barium copper cobalt fluoride (BaCuCoF$_6$) (space group C2, No. 5), (100) surface plane, film thickness 8.4 Å / DFT-PBEsol / EA 5.6 eV
Si7CGe6 (space group R3), neutral F interstitial, 28-atom cell / SCAN (remark: doubtful) / net μ$_{spin}$ per cell 0.379 Bohr magnetons / largest on-site spin moment 0.041 Bohr magnetons
Ti-Mo-Ir compound Ti$_4$MoIr$_3$ (space group I4/mmm, No. 139), neutral vacancy on the Ti sublattice, pure-element reservoirs, 32-atom supercell / DFT-PBEsol / formation enthalpy 3.2 eV
Ti-Nb compound TiNb (space group P4/nmm, No. 129), (001) surface plane, film thickness 12.9 Å / DFT-PBEsol / average DOS within approximately ±0.2 eV of the Fermi level 1.438 states/eV per atom
rhodium nickel silicide (RhNiSi$_2$) (space group P4mm, No. 99), Pt replacing Ni, 1 of 8 replaced / DFT-PBEsol / substitution energy -0.2 eV
Hf6MnAsP (space group P-6) / MS-B86bl / total magnetic moment per atom 0.2 μB/atom
Hf-Ni-Zn compound HfNiZn$_{11}$ (space group P$\bar{1}$, No. 2), neutral interstitial C atom, 26 atoms/cell / DFT-r2SCAN / largest displacement of a host atom 0.264 Å
RaS2 (space group C2/c), (010) surface, 7.2 Å film / DFT-r2SCAN (remark: doubtful: it includes the strain energy of another functional's geometry) / E$_{surf}$ 0.6 J m⁻²
francium vanadium telluride (FrVTe$_2$) (space group C2/c, No. 15), (100) surface plane, film thickness 11.3 Å / DFT-r2SCAN / average DOS within approximately ±0.2 eV of the Fermi level 0.469 states/eV per atom / spin polarization P close to the Fermi level 100 % / largest on-site spin moment 2.293 Bohr magnetons
Mg-Ta-Ru-Co compound MgTaRuCo (space group F$\bar{4}$3m, No. 216) / WC / average DOS within approximately ±0.4 eV of the Fermi level 0.321 states/eV per atom
Mg-Pd-Sn compound MgPd$_4$Sn$_2$ (space group R$\bar{3}$m, No. 166), Pt replacing Pd (5-fold site), 1 of 16 replaced / DFT-PBEsol / average DOS within approximately ±0.4 eV of the Fermi level 0.468 states/eV per atom
strontium gallate (SrGa$_2$O$_4$) (space group Ama2, No. 40) / HISS / calculated largest gap near E$_F$ 5.439 eV / calculated ε(lowest unoccupied) − ε(highest occupied) 5.439 eV; vs experimental value: SrGa2O4 (phase not stated): optical gap = 4.7 eV (optical absorption)
Y-Zn-Al compound Y$_2$ZnAl (space group Fm$\bar{3}$m, No. 225), Mg replacing Zn, 1 of 8 replaced / DFT-r2SCAN / substitution energy 0.3 eV
Sn$_2$GeS$_2$Se$_4$ (space group C2/m, No. 12), 2D slab, 1 ML / DFT (LDA) (remark: doubtful: it includes the strain energy of another functional's geometry) / formation enthalpy -0.3 eV per atom
LaCoBN (space group P4/nmm, No. 129) / PBEsol+DMFT / maximum PM-phase persistent d-shell moment 0.094 Bohr magnetons / highest instantaneous on-site magnetic moment of the d electrons 1.407 Bohr magnetons
strontium calcium silicide (SrCaSi) (space group F$\bar{4}$3m, No. 216), (110) surface plane, film thickness 5.2 Å / MS-PBEl / EA 2.1 eV